DFT results

* AlZr₃Si₂Se₂S (space group Pmmn): r2SCAN density 5.46 g/cm³, energy above competing phases 42 meV/atom, cohesive energy 5.41 eV/atom, states at Fermi level 0.20 per eV per atom
* Mg₃NiO₄ (space group Pm3̄m): r²SCAN+U+rVV10 largest atomic moment 1.64 μB, magnetisation 0.00 T, lead of parallel spins over the best other order -141 meV per magnetic atom
* W₁₇InAs₂ (space group I4̄m2): r2SCAN density 16.61 g/cm³, energy above competing phases 77 meV/atom, cohesive energy 7.15 eV/atom, states at Fermi level 0.45 per eV per atom
* BaBe₃O₄ (space group P6̄2c): HSE06 theoretical least direct gap 5.97 eV